Zr5AgSb3 in P6_3/mcm, No. 193, r2SCAN-relaxed structure | r2SCAN | ρ₀λ product along a (constant mean free path approximation): 40.0 ×10⁻¹⁶ Ω m² | c-axis ρ₀λ figure of merit in the constant-mean-free-path approximation: 15.1 ×10⁻¹⁶ Ω m² | resistivity-mean free path product ρλ in the constant-λ approximation (from the orientationally averaged conductivity): 25.8 ×10⁻¹⁶ Ω m²
Li2PdIn in F-43m | PBEsol (remark: not checked against measurements) | ρ₀λ figure of merit in the constant-mean-free-path approximation: 8.91 ×10⁻¹⁶ Ω m²
SrAlSi in P-6m2, No. 187, r2SCAN-relaxed structure | HSE06 | ρ₀λ product along a (constant mean free path approximation): 17.6 ×10⁻¹⁶ Ω m² | c-axis ρ₀λ figure of merit in the constant-mean-free-path approximation: 26.9 ×10⁻¹⁶ Ω m² | resistivity-mean free path product ρλ in the constant-λ approximation (from the orientationally averaged conductivity): 19.9 ×10⁻¹⁶ Ω m²
Lu5Ge3 in P63/mcm, r2SCAN structure | r2SCAN | ρ₀λ product along a (constant mean free path approximation): 43.3 ×10⁻¹⁶ Ω m² | c-axis ρ₀λ figure of merit in the constant-mean-free-path approximation: 29.8 ×10⁻¹⁶ Ω m² | resistivity-mean free path product ρλ in the constant-λ approximation (from the orientationally averaged conductivity): 37.6 ×10⁻¹⁶ Ω m²
LuNiSn in Pnma, No. 62, r2SCAN-relaxed structure, b < a < c | LAK | ρ₀λ product along a (constant mean free path approximation): 19.5 ×10⁻¹⁶ Ω m² | b-axis ρ₀λ figure of merit in the constant-mean-free-path approximation: 12.1 ×10⁻¹⁶ Ω m² | c-axis ρ₀λ figure of merit in the constant-mean-free-path approximation: 24.1 ×10⁻¹⁶ Ω m² | resistivity-mean free path product ρλ in the constant-λ approximation (from the orientationally averaged conductivity): 17.1 ×10⁻¹⁶ Ω m²
ZrAs2 in Pnma, r2SCAN structure, axes b < a < c | LAK | ρ₀λ product along a (constant mean free path approximation): 48.2 ×10⁻¹⁶ Ω m² | b-axis ρ₀λ figure of merit in the constant-mean-free-path approximation: 67.4 ×10⁻¹⁶ Ω m² | c-axis ρ₀λ figure of merit in the constant-mean-free-path approximation: 149 ×10⁻¹⁶ Ω m² | resistivity-mean free path product ρλ in the constant-λ approximation (from the orientationally averaged conductivity): 70.9 ×10⁻¹⁶ Ω m²
Ba3Sn5 in Cmcm, No. 63, r2SCAN-relaxed structure, b < a < c | HSE06 | ρ₀λ product along a (constant mean free path approximation): 49.7 ×10⁻¹⁶ Ω m² | b-axis ρ₀λ figure of merit in the constant-mean-free-path approximation: 38.1 ×10⁻¹⁶ Ω m² | c-axis ρ₀λ figure of merit in the constant-mean-free-path approximation: 35.5 ×10⁻¹⁶ Ω m² | resistivity-mean free path product ρλ in the constant-λ approximation (from the orientationally averaged conductivity): 40.2 ×10⁻¹⁶ Ω m²
AuGa in Pnma, No. 62, r2SCAN-relaxed structure, b < a < c | LAK | ρ₀λ product along a (constant mean free path approximation): 9.21 ×10⁻¹⁶ Ω m² | b-axis ρ₀λ figure of merit in the constant-mean-free-path approximation: 15.1 ×10⁻¹⁶ Ω m² | c-axis ρ₀λ figure of merit in the constant-mean-free-path approximation: 19.5 ×10⁻¹⁶ Ω m² | resistivity-mean free path product ρλ in the constant-λ approximation (from the orientationally averaged conductivity): 13.3 ×10⁻¹⁶ Ω m²
LiPt7 in Fm-3m, No. 225 | HSE06 (remark: not checked against measurements; this method has a lower state, which isn't used) | ρ₀λ figure of merit in the constant-mean-free-path approximation: 6.05 ×10⁻¹⁶ Ω m²
LaIr3 in R-3m, No. 166, r2SCAN-relaxed structure | LAK | ρ₀λ product along a (constant mean free path approximation): 17.5 ×10⁻¹⁶ Ω m² | c-axis ρ₀λ figure of merit in the constant-mean-free-path approximation: 17.0 ×10⁻¹⁶ Ω m² | resistivity-mean free path product ρλ in the constant-λ approximation (from the orientationally averaged conductivity): 17.3 ×10⁻¹⁶ Ω m²
Nb3Te in Pm-3n, No. 223, r2SCAN-relaxed structure | r2SCAN+SOC | ρ₀λ figure of merit in the constant-mean-free-path approximation: 13.0 ×10⁻¹⁶ Ω m²
CaCdSn in P-62m, No. 189, r2SCAN-relaxed structure | LAK (remark: its Fermi surface is small, so slight doping could change this greatly) | ρ₀λ product along a (constant mean free path approximation): 203 ×10⁻¹⁶ Ω m² | c-axis ρ₀λ figure of merit in the constant-mean-free-path approximation: 292 ×10⁻¹⁶ Ω m² | resistivity-mean free path product ρλ in the constant-λ approximation (from the orientationally averaged conductivity): 226 ×10⁻¹⁶ Ω m²
LaRu2Si2 in I4/mmm, r2SCAN structure | LAK | ρ₀λ product along a (constant mean free path approximation): 23.9 ×10⁻¹⁶ Ω m² | c-axis ρ₀λ figure of merit in the constant-mean-free-path approximation: 10.3 ×10⁻¹⁶ Ω m² | resistivity-mean free path product ρλ in the constant-λ approximation (from the orientationally averaged conductivity): 16.6 ×10⁻¹⁶ Ω m²
CrB-type calcium monosilicide, DFT-r2SCAN optimised structure, c_0 < a_0 < b_0 | LAK | ρ₀λ product along a (constant mean free path approximation): 34.5 ×10⁻¹⁶ Ω m² | b-axis ρ₀λ figure of merit in the constant-mean-free-path approximation: 61.9 ×10⁻¹⁶ Ω m² | c-axis ρ₀λ figure of merit in the constant-mean-free-path approximation: 25.3 ×10⁻¹⁶ Ω m² | resistivity-mean free path product ρλ in the constant-λ approximation (from the orientationally averaged conductivity): 35.5 ×10⁻¹⁶ Ω m²
CrB-type tantalum monoboride | PBEsol (remark: not checked against measurements) | ρ₀λ product along a (constant mean free path approximation): 18.5 ×10⁻¹⁶ Ω m² | b-axis ρ₀λ figure of merit in the constant-mean-free-path approximation: 12.7 ×10⁻¹⁶ Ω m² | c-axis ρ₀λ figure of merit in the constant-mean-free-path approximation: 12.6 ×10⁻¹⁶ Ω m² | product of bulk resistivity and electron mean free path, averaged over current directions, with constant mean free path: 14.2 ×10⁻¹⁶ Ω m²
Ta3Ni2Si in Fd-3m, No. 227, r2SCAN-relaxed structure | HSE06 | ρ₀λ figure of merit in the constant-mean-free-path approximation: 43.2 ×10⁻¹⁶ Ω m²
cubic perovskite SrNbO3 in Pm-3m, No. 221, r2SCAN-relaxed structure | LAK | ρ₀λ figure of merit in the constant-mean-free-path approximation: 14.8 ×10⁻¹⁶ Ω m²
Pb (lead) in Fm-3m, No. 225 | LAK (remark: not checked against measurements; the lattice has imaginary phonons at 295 K in one or more functionals) | ρ₀λ figure of merit in the constant-mean-free-path approximation: 8.28 ×10⁻¹⁶ Ω m²
WRh3 in P6_3/mmc, No. 194, r2SCAN-relaxed structure | r2SCAN | ρ₀λ product along a (constant mean free path approximation): 11.6 ×10⁻¹⁶ Ω m² | c-axis ρ₀λ figure of merit in the constant-mean-free-path approximation: 8.25 ×10⁻¹⁶ Ω m² | resistivity-mean free path product ρλ in the constant-λ approximation (from the orientationally averaged conductivity): 10.2 ×10⁻¹⁶ Ω m²
LuPd2Si2 in I4/mmm, No. 139, r2SCAN-relaxed structure | r2SCAN+SOC | ρ₀λ product along a (constant mean free path approximation): 14.5 ×10⁻¹⁶ Ω m² | c-axis ρ₀λ figure of merit in the constant-mean-free-path approximation: 7.54 ×10⁻¹⁶ Ω m² | resistivity-mean free path product ρλ in the constant-λ approximation (from the orientationally averaged conductivity): 11.1 ×10⁻¹⁶ Ω m²
L12 TiRh3 | r2SCAN (remark: not checked against measurements) | ρ₀λ figure of merit in the constant-mean-free-path approximation: 7.11 ×10⁻¹⁶ Ω m²
Os4Al13 in C2/m, No. 12, r²SCAN geometry, b < c < a setting | HSE06 | resistivity-mean free path product ρλ in the constant-λ approximation (from the orientationally averaged conductivity): 26.0 ×10⁻¹⁶ Ω m²
Hf6NiSb2 in P-62m, No. 189, r2SCAN-relaxed structure | PBEsol | ρ₀λ product along a (constant mean free path approximation): 73.7 ×10⁻¹⁶ Ω m² | c-axis ρ₀λ figure of merit in the constant-mean-free-path approximation: 7.04 ×10⁻¹⁶ Ω m² | resistivity-mean free path product ρλ in the constant-λ approximation (from the orientationally averaged conductivity): 17.7 ×10⁻¹⁶ Ω m²
TiRhSi in Pnma, No. 62, r2SCAN-relaxed structure, b < a < c | PBEsol | ρ₀λ product along a (constant mean free path approximation): 20.9 ×10⁻¹⁶ Ω m² | b-axis ρ₀λ figure of merit in the constant-mean-free-path approximation: 14.8 ×10⁻¹⁶ Ω m² | c-axis ρ₀λ figure of merit in the constant-mean-free-path approximation: 12.3 ×10⁻¹⁶ Ω m² | resistivity-mean free path product ρλ in the constant-λ approximation (from the orientationally averaged conductivity): 15.2 ×10⁻¹⁶ Ω m²
La2IrIn8 in P4/mmm, No. 123, r2SCAN-relaxed structure | LAK | ρ₀λ product along a (constant mean free path approximation): 14.5 ×10⁻¹⁶ Ω m² | c-axis ρ₀λ figure of merit in the constant-mean-free-path approximation: 35.6 ×10⁻¹⁶ Ω m² | resistivity-mean free path product ρλ in the constant-λ approximation (from the orientationally averaged conductivity): 18.0 ×10⁻¹⁶ Ω m²
BaAu2Sb2 in P2_1/m, No. 11, r2SCAN-relaxed structure, b < a < c | PBEsol (remark: without dispersion, so weakly bound layers or chains may lie too far apart) | resistivity-mean free path product ρλ in the constant-λ approximation (from the orientationally averaged conductivity): 23.4 ×10⁻¹⁶ Ω m²
Heusler ScNi2Sn in Fm-3m, r2SCAN structure | PBEsol | ρ₀λ figure of merit in the constant-mean-free-path approximation: 12.3 ×10⁻¹⁶ Ω m²
Nb3Si2 in P4/mbm, No. 127, r2SCAN-relaxed structure | r2SCAN+SOC | ρ₀λ product along a (constant mean free path approximation): 11.7 ×10⁻¹⁶ Ω m² | c-axis ρ₀λ figure of merit in the constant-mean-free-path approximation: 19.4 ×10⁻¹⁶ Ω m² | resistivity-mean free path product ρλ in the constant-λ approximation (from the orientationally averaged conductivity): 13.5 ×10⁻¹⁶ Ω m²
Cs2In3 in I4/mmm, No. 139, r2SCAN-relaxed structure | r2SCAN+SOC (remark: its Fermi surface is small, so slight doping could change this greatly; it has a gap, or nearly one, in some functional, so may be no metal) | ρ₀λ product along a (constant mean free path approximation): 724 ×10⁻¹⁶ Ω m² | c-axis ρ₀λ figure of merit in the constant-mean-free-path approximation: 6090 ×10⁻¹⁶ Ω m² | resistivity-mean free path product ρλ in the constant-λ approximation (from the orientationally averaged conductivity): 1030 ×10⁻¹⁶ Ω m²
ZrCo3B2 in R-3m, No. 166, r2SCAN-relaxed structure | r2SCAN | ρ₀λ product along a (constant mean free path approximation): 30.9 ×10⁻¹⁶ Ω m² | c-axis ρ₀λ figure of merit in the constant-mean-free-path approximation: 9.19 ×10⁻¹⁶ Ω m² | resistivity-mean free path product ρλ in the constant-λ approximation (from the orientationally averaged conductivity): 17.3 ×10⁻¹⁶ Ω m²
Nb3Se4 in P6_3/m, No. 176, r2SCAN-relaxed structure | HSE06 | ρ₀λ product along a (constant mean free path approximation): 508 ×10⁻¹⁶ Ω m² | c-axis ρ₀λ figure of merit in the constant-mean-free-path approximation: 19.1 ×10⁻¹⁶ Ω m² | resistivity-mean free path product ρλ in the constant-λ approximation (from the orientationally averaged conductivity): 53.3 ×10⁻¹⁶ Ω m²
Li (lithium) in Im-3m, No. 229 | r2SCAN (remark: not checked against measurements) | ρ₀λ figure of merit in the constant-mean-free-path approximation: 9.66 ×10⁻¹⁶ Ω m²